Simulation summary

Ru(tmm)(CO) adsorbed on Al-terminated RuAl(100), tmm: trimethylenemethane
functional: rev-vdW-DF2
minimum bond length from adsorbed-species ruthenium to surface aluminum: 2.52 angstrom
shortest Ru_ads–Ru_surf distance: 3.01 angstrom
minimum bond length from adsorbed-species carbon to surface aluminum: 2.32 angstrom
longest Ru–C bond in the adsorbed species: 2.43 angstrom
longest C–C bond in the adsorbed species: 1.46 angstrom
adsorbate C–O bond length: 1.18 angstrom